Simulation summary

1. Mg3Au3Ge (R-3m): HSE calculated band gap 0.00 eV